Relaxed structures from a DFT study of Si2Cl6 adsorbed on Si/Ti-terminated Ti5Si3(0001)

They can include metastable forms and reference structures, such as a clean host or a free molecule. Learned potentials proposed many of the starting structures, and made any amorphous part.

A slab (Cl6Si38Ti54, net moment 2.8 μB), relaxed in rev-vdW-DF2 with the first 48 atoms held:
98
Lattice="12.894 0 0 -6.447 11.1665 0 0 0 27.5" pbc="T T F"
Si 6.447 0.807 6
Si 2.525 1.458 6
Si 10.369 1.458 6
Ti 0 1.858 6
Ti 4.838 2.793 6
Ti 8.056 2.793 6
Si 0 4.529 6
Si 3.922 5.18 6
Si 8.972 5.18 6
Ti 6.447 5.58 6
Ti -1.609 6.515 6
Ti 1.609 6.515 6
Si 6.447 8.251 6
Si -2.525 8.902 6
Si 2.525 8.902 6
Ti 0 9.303 6
Ti -4.838 10.237 6
Ti 4.838 10.237 6
Ti 4.298 0 7.276
Ti 8.596 0 7.276
Ti -2.149 3.722 7.276
Ti 2.149 3.722 7.276
Ti -4.298 7.444 7.276
Ti 4.298 7.444 7.276
Ti 1.609 0.929 8.552
Ti 11.285 0.929 8.552
Ti 6.447 1.864 8.552
Si 3.922 2.264 8.552
Si 8.972 2.264 8.552
Si 0 2.915 8.552
Ti 4.838 4.651 8.552
Ti 8.056 4.651 8.552
Ti 0 5.586 8.552
Si -2.525 5.987 8.552
Si 2.525 5.987 8.552
Si 6.447 6.637 8.552
Ti -1.609 8.373 8.552
Ti 1.609 8.373 8.552
Ti 6.447 9.308 8.552
Si -3.922 9.709 8.552
Si 3.922 9.709 8.552
Si 0 10.36 8.552
Ti 4.298 0 9.829
Ti 8.596 0 9.829
Ti -2.149 3.722 9.829
Ti 2.149 3.722 9.829
Ti -4.298 7.444 9.829
Ti 4.298 7.444 9.829
Ti 0 1.822 11.023
Ti 6.447 5.523 11.022
Si 6.447 0.769 11.083
Si 2.555 1.475 11.148
Si 10.337 1.476 11.149
Ti 4.876 2.807 11.053
Ti 8.017 2.808 11.052
Si 0 4.474 11.125
Si 3.903 5.19 11.067
Si 8.99 5.19 11.067
Ti -1.581 6.527 11.092
Ti 1.581 6.526 11.091
Si -2.563 8.922 11.114
Si 2.562 8.922 11.113
Ti 0 9.263 11.086
Ti -4.865 10.252 11.065
Ti 4.864 10.253 11.065
Si 6.447 8.212 11.182
Ti 4.321 0 12.535
Ti 2.192 3.757 12.519
Ti 10.702 3.759 12.519
Ti 4.277 7.401 12.527
Ti 8.617 7.4 12.526
Ti 2.125 11.165 12.535
Ti 4.832 4.648 13.447
Ti 8.063 4.649 13.449
Ti 6.447 1.832 13.467
Si 0 2.93 13.494
Ti 0 5.582 13.486
Ti -1.622 8.375 13.49
Ti 1.621 8.374 13.49
Ti 1.618 0.942 13.631
Ti 11.275 0.944 13.63
Si 3.97 2.284 13.617
Si 8.924 2.284 13.614
Si 6.447 6.55 13.575
Si -3.93 9.711 13.6
Si 3.93 9.711 13.602
Si -2.487 6.006 13.726
Si 2.487 6.006 13.724
Si 0 10.311 13.697
Ti 6.447 9.243 13.763
Si 0.001 0.096 15.689
Cl 6.452 8.297 15.885
Cl 1.795 1.423 16.059
Cl 11.1 1.426 16.055
Si 6.433 10.645 17.988
Cl -4.776 9.613 18.545
Cl 4.729 9.621 18.512
Cl -0.017 1.216 19.102
